Calculated properties

According to r2SCAN, AlBiTeO6 in No. 163 has a 298 K rms displacement ⟨u_c²⟩^(1/2) of oxygen atoms of 0.084 Å and a 298 K rms displacement ⟨u_⊥c²⟩^(1/2) of oxygen atoms of 0.076 Å. According to r2SCAN, MgRuIrO6 in P-31c has a 298 K rms displacement ⟨u_c²⟩^(1/2) of magnesium atoms of 0.077 Å, a 298 K rms displacement ⟨u_⊥c²⟩^(1/2) of magnesium atoms of 0.061 Å, a 298 K rms displacement ⟨u_c²⟩^(1/2) of ruthenium atoms of 0.050 Å, a 298 K rms displacement ⟨u_⊥c²⟩^(1/2) of ruthenium atoms of 0.048 Å, a 298 K rms displacement ⟨u_c²⟩^(1/2) of iridium atoms of 0.051 Å and a 298 K rms displacement ⟨u_⊥c²⟩^(1/2) of iridium atoms of 0.046 Å. According to r2SCAN, ZnPtSc in No. 63 has an RMS atomic displacement (Zn, a axis, 298 K) of 0.077 Å, a √⟨u_b²⟩ of Zn at 298 K of 0.110 Å and a 298 K rms displacement ⟨u_c²⟩^(1/2) of zinc atoms of 0.086 Å. According to r2SCAN, AlInO3 in No. 194 has a 298 K rms displacement ⟨u_c²⟩^(1/2) of indium atoms of 0.078 Å, a 298 K rms displacement ⟨u_⊥c²⟩^(1/2) of indium atoms of 0.054 Å, a 298 K rms displacement ⟨u_c²⟩^(1/2) of aluminum atoms of 0.057 Å, a 298 K rms displacement ⟨u_⊥c²⟩^(1/2) of aluminum atoms of 0.058 Å, a 298 K rms displacement ⟨u_c²⟩^(1/2) of oxygen atoms of 0.065 Å and a 298 K rms displacement ⟨u_⊥c²⟩^(1/2) of oxygen atoms of 0.068 Å. According to r2SCAN, AlCu2BSe4 in No. 82 has a 298 K rms displacement ⟨u_c²⟩^(1/2) of copper atoms of 0.118 Å, a 298 K rms displacement ⟨u_⊥c²⟩^(1/2) of copper atoms of 0.117 Å, a 298 K rms displacement ⟨u_c²⟩^(1/2) of aluminum atoms of 0.086 Å, a 298 K rms displacement ⟨u_⊥c²⟩^(1/2) of aluminum atoms of 0.090 Å, a 298 K rms displacement ⟨u_c²⟩^(1/2) of boron atoms of 0.086 Å and a 298 K rms displacement ⟨u_⊥c²⟩^(1/2) of boron atoms of 0.088 Å. At the r2SCAN level, Er2CuS2O14Te2 in No. 2 shows an RMS atomic displacement (Er, a axis, 298 K) of 0.076 Å, a √⟨u_b²⟩ of Er at 298 K of 0.075 Å, a 298 K rms displacement ⟨u_c²⟩^(1/2) of erbium atoms of 0.079 Å, an RMS atomic displacement (Cu, a axis, 298 K) of 0.072 Å, a √⟨u_b²⟩ of Cu at 298 K of 0.095 Å and a 298 K rms displacement ⟨u_c²⟩^(1/2) of copper atoms of 0.088 Å. According to r²SCAN+U, NiCa2TeO6 in No. 14 has an RMS atomic displacement (Ca, a axis, 298 K) of 0.080 Å, a √⟨u_b²⟩ of Ca at 298 K of 0.078 Å, a 298 K rms displacement ⟨u_c²⟩^(1/2) of calcium atoms of 0.082 Å, an RMS atomic displacement (Ni, a axis, 298 K) of 0.068 Å, a √⟨u_b²⟩ of Ni at 298 K of 0.067 Å and a 298 K rms displacement ⟨u_c²⟩^(1/2) of nickel atoms of 0.066 Å. At the r2SCAN level, bismuth orthoborate in No. 14 shows an RMS atomic displacement (O, a axis, 298 K) of 0.109 Å, a √⟨u_b²⟩ of O at 298 K of 0.102 Å and a 298 K rms displacement ⟨u_c²⟩^(1/2) of oxygen atoms of 0.117 Å. According to r2SCAN, K2SrNb6Cl18 in R-3 has a 298 K rms displacement ⟨u_c²⟩^(1/2) of chlorine atoms of 0.134 Å and a 298 K rms displacement ⟨u_⊥c²⟩^(1/2) of chlorine atoms of 0.134 Å. According to r²SCAN+rVV10, C6H8MnO4S2 in No. 18 has an RMS atomic displacement (S, a axis, 298 K) of 0.126 Å, a √⟨u_b²⟩ of S at 298 K of 0.132 Å and a 298 K rms displacement ⟨u_c²⟩^(1/2) of sulfur atoms of 0.136 Å. According to r2SCAN, SmNiGa2 in Cmmm has an RMS atomic displacement (Sm, a axis, 298 K) of 0.087 Å, a √⟨u_b²⟩ of Sm at 298 K of 0.081 Å, a 298 K rms displacement ⟨u_c²⟩^(1/2) of samarium atoms of 0.085 Å, an RMS atomic displacement (Ni, a axis, 298 K) of 0.084 Å, a √⟨u_b²⟩ of Ni at 298 K of 0.069 Å and a 298 K rms displacement ⟨u_c²⟩^(1/2) of nickel atoms of 0.084 Å. According to r2SCAN, Mg2Ca7N6 in No. 12 has an RMS atomic displacement (N, a axis, 298 K) of 0.096 Å, a √⟨u_b²⟩ of N at 298 K of 0.098 Å and a 298 K rms displacement ⟨u_c²⟩^(1/2) of nitrogen atoms of 0.099 Å. At the r2SCAN level, Th2PON in P3m1 shows a 298 K rms displacement ⟨u_c²⟩^(1/2) of nitrogen atoms of 0.072 Å and a 298 K rms displacement ⟨u_⊥c²⟩^(1/2) of nitrogen atoms of 0.077 Å. According to r2SCAN, FeCu4Ge2S7 in No. 5 has an RMS atomic displacement (Ge, a axis, 298 K) of 0.086 Å, a √⟨u_b²⟩ of Ge at 298 K of 0.087 Å, a 298 K rms displacement ⟨u_c²⟩^(1/2) of germanium atoms of 0.086 Å, an RMS atomic displacement (S, a axis, 298 K) of 0.091 Å, a √⟨u_b²⟩ of S at 298 K of 0.092 Å and a 298 K rms displacement ⟨u_c²⟩^(1/2) of sulfur atoms of 0.093 Å. According to r²SCAN+rVV10, Ni2PtS6 in C2/m has an RMS atomic displacement (S, a axis, 298 K) of 0.097 Å, a √⟨u_b²⟩ of S at 298 K of 0.082 Å and a 298 K rms displacement ⟨u_c²⟩^(1/2) of sulfur atoms of 0.090 Å. At the r2SCAN level, TiAl3-type Pd3In in I4/mmm shows a 298 K rms displacement ⟨u_c²⟩^(1/2) of palladium atoms of 0.086 Å, a 298 K rms displacement ⟨u_⊥c²⟩^(1/2) of palladium atoms of 0.083 Å, a 298 K rms displacement ⟨u_c²⟩^(1/2) of indium atoms of 0.083 Å and a 298 K rms displacement ⟨u_⊥c²⟩^(1/2) of indium atoms of 0.082 Å. According to r²SCAN+rVV10, Bi2Mn2Ba in No. 139 has a 298 K rms displacement ⟨u_c²⟩^(1/2) of barium atoms of 0.159 Å, a 298 K rms displacement ⟨u_⊥c²⟩^(1/2) of barium atoms of 0.121 Å, a 298 K rms displacement ⟨u_c²⟩^(1/2) of manganese atoms of 0.127 Å, a 298 K rms displacement ⟨u_⊥c²⟩^(1/2) of manganese atoms of 0.119 Å, a 298 K rms displacement ⟨u_c²⟩^(1/2) of bismuth atoms of 0.112 Å and a 298 K rms displacement ⟨u_⊥c²⟩^(1/2) of bismuth atoms of 0.115 Å. According to r²SCAN+U, NiSrP2O7 in No. 14 has an RMS atomic displacement (P, a axis, 298 K) of 0.071 Å, a √⟨u_b²⟩ of P at 298 K of 0.069 Å, a 298 K rms displacement ⟨u_c²⟩^(1/2) of phosphorus atoms of 0.070 Å, an RMS atomic displacement (O, a axis, 298 K) of 0.096 Å, a √⟨u_b²⟩ of O at 298 K of 0.091 Å and a 298 K rms displacement ⟨u_c²⟩^(1/2) of oxygen atoms of 0.094 Å. At the r2SCAN level, double perovskite La2LiSbO6 shows an RMS atomic displacement (Sb, a axis, 298 K) of 0.061 Å, a √⟨u_b²⟩ of Sb at 298 K of 0.063 Å, a 298 K rms displacement ⟨u_c²⟩^(1/2) of antimony atoms of 0.061 Å, an RMS atomic displacement (O, a axis, 298 K) of 0.088 Å, a √⟨u_b²⟩ of O at 298 K of 0.091 Å and a 298 K rms displacement ⟨u_c²⟩^(1/2) of oxygen atoms of 0.088 Å. According to r²SCAN+rVV10, NbCuK2Se4 in No. 70 has an RMS atomic displacement (Nb, a axis, 298 K) of 0.096 Å, a √⟨u_b²⟩ of Nb at 298 K of 0.121 Å, a 298 K rms displacement ⟨u_c²⟩^(1/2) of niobium atoms of 0.120 Å, an RMS atomic displacement (Se, a axis, 298 K) of 0.128 Å, a √⟨u_b²⟩ of Se at 298 K of 0.157 Å and a 298 K rms displacement ⟨u_c²⟩^(1/2) of selenium atoms of 0.154 Å. According to r2SCAN, ScPt2Si in Cmcm has an RMS atomic displacement (Si, a axis, 298 K) of 0.070 Å, a √⟨u_b²⟩ of Si at 298 K of 0.071 Å and a 298 K rms displacement ⟨u_c²⟩^(1/2) of silicon atoms of 0.069 Å. According to r2SCAN, TaBa2N3 in No. 15 has an RMS atomic displacement (N, a axis, 298 K) of 0.116 Å, a √⟨u_b²⟩ of N at 298 K of 0.110 Å and a 298 K rms displacement ⟨u_c²⟩^(1/2) of nitrogen atoms of 0.102 Å. According to r2SCAN, TbSeO3Cl in No. 62 has an RMS atomic displacement (Tb, a axis, 298 K) of 0.103 Å, a √⟨u_b²⟩ of Tb at 298 K of 0.080 Å, a 298 K rms displacement ⟨u_c²⟩^(1/2) of terbium atoms of 0.085 Å, an RMS atomic displacement (Se, a axis, 298 K) of 0.099 Å, a √⟨u_b²⟩ of Se at 298 K of 0.098 Å and a 298 K rms displacement ⟨u_c²⟩^(1/2) of selenium atoms of 0.101 Å. At the r2SCAN level, PrScO3 in Pnma shows an RMS atomic displacement (O, a axis, 298 K) of 0.079 Å, a √⟨u_b²⟩ of O at 298 K of 0.083 Å and a 298 K rms displacement ⟨u_c²⟩^(1/2) of oxygen atoms of 0.079 Å. At the r²SCAN+U level, Co3Cr4P6O24 in No. 2 shows an RMS atomic displacement (Co, a axis, 298 K) of 0.073 Å, a √⟨u_b²⟩ of Co at 298 K of 0.069 Å, a 298 K rms displacement ⟨u_c²⟩^(1/2) of cobalt atoms of 0.077 Å, an RMS atomic displacement (Cr, a axis, 298 K) of 0.057 Å, a √⟨u_b²⟩ of Cr at 298 K of 0.059 Å and a 298 K rms displacement ⟨u_c²⟩^(1/2) of chromium atoms of 0.057 Å. At the r²SCAN+rVV10 level, AmKSe4 in No. 125 shows a 298 K rms displacement ⟨u_c²⟩^(1/2) of potassium atoms of 0.116 Å, a 298 K rms displacement ⟨u_⊥c²⟩^(1/2) of potassium atoms of 0.152 Å, a 298 K rms displacement ⟨u_c²⟩^(1/2) of americium atoms of 0.103 Å, a 298 K rms displacement ⟨u_⊥c²⟩^(1/2) of americium atoms of 0.094 Å, a 298 K rms displacement ⟨u_c²⟩^(1/2) of selenium atoms of 0.112 Å and a 298 K rms displacement ⟨u_⊥c²⟩^(1/2) of selenium atoms of 0.105 Å. According to r2SCAN, Ga2Ni4La3 in No. 12 has an RMS atomic displacement (La, a axis, 298 K) of 0.111 Å, a √⟨u_b²⟩ of La at 298 K of 0.111 Å, a 298 K rms displacement ⟨u_c²⟩^(1/2) of lanthanum atoms of 0.110 Å, an RMS atomic displacement (Ni, a axis, 298 K) of 0.126 Å, a √⟨u_b²⟩ of Ni at 298 K of 0.097 Å and a 298 K rms displacement ⟨u_c²⟩^(1/2) of nickel atoms of 0.112 Å. At the r2SCAN level, SnTiGeO6 in No. 163 shows a 298 K rms displacement ⟨u_c²⟩^(1/2) of titanium atoms of 0.072 Å, a 298 K rms displacement ⟨u_⊥c²⟩^(1/2) of titanium atoms of 0.057 Å, a 298 K rms displacement ⟨u_c²⟩^(1/2) of tin atoms of 0.051 Å, a 298 K rms displacement ⟨u_⊥c²⟩^(1/2) of tin atoms of 0.055 Å, a 298 K rms displacement ⟨u_c²⟩^(1/2) of germanium atoms of 0.063 Å and a 298 K rms displacement ⟨u_⊥c²⟩^(1/2) of germanium atoms of 0.053 Å. According to r2SCAN, CaCuSF in P4/nmm has a 298 K rms displacement ⟨u_c²⟩^(1/2) of fluorine atoms of 0.098 Å and a 298 K rms displacement ⟨u_⊥c²⟩^(1/2) of fluorine atoms of 0.089 Å. According to r2SCAN, strontium hexahydroxocuprate(II) in No. 14 has an RMS atomic displacement (O, a axis, 298 K) of 0.113 Å, a √⟨u_b²⟩ of O at 298 K of 0.103 Å, a 298 K rms displacement ⟨u_c²⟩^(1/2) of oxygen atoms of 0.102 Å, an RMS atomic displacement (H, a axis, 298 K) of 0.159 Å, a √⟨u_b²⟩ of H at 298 K of 0.156 Å and a 298 K rms displacement ⟨u_c²⟩^(1/2) of hydrogen atoms of 0.146 Å. At the r2SCAN level, ZnBaTe2O7 in No. 40 shows an RMS atomic displacement (Ba, a axis, 298 K) of 0.092 Å, a √⟨u_b²⟩ of Ba at 298 K of 0.093 Å, a 298 K rms displacement ⟨u_c²⟩^(1/2) of barium atoms of 0.084 Å, an RMS atomic displacement (Zn, a axis, 298 K) of 0.075 Å, a √⟨u_b²⟩ of Zn at 298 K of 0.088 Å and a 298 K rms displacement ⟨u_c²⟩^(1/2) of zinc atoms of 0.078 Å. According to r2SCAN, Al3Sr3N5 in No. 2 has an RMS atomic displacement (Sr, a axis, 298 K) of 0.090 Å, a √⟨u_b²⟩ of Sr at 298 K of 0.088 Å, a 298 K rms displacement ⟨u_c²⟩^(1/2) of strontium atoms of 0.078 Å, an RMS atomic displacement (Al, a axis, 298 K) of 0.065 Å, a √⟨u_b²⟩ of Al at 298 K of 0.067 Å and a 298 K rms displacement ⟨u_c²⟩^(1/2) of aluminum atoms of 0.064 Å.